2H-TaS2 (space group P63/mmc); BEEF-vdW; calculated Eg 0.00 eV
CuZn2AlS4 (space group I-42m); DFT (PBEsol); calculated Eg 1.70 eV
LaSeCl (space group Pnma), using the LaTeCl cell parameters; evGW0@r²SCAN; calculated Eg 3.68 eV
V3MoSi2Ge2 (space group Pmm2); hybrid DFT (HSE06); calculated Eg 0.00 eV